compound; method; refractive index n; optical birefringence
titanite-type CaAlTaO5; r²SCAN, of the electrons alone, at long wavelengths; 1.914; 0.065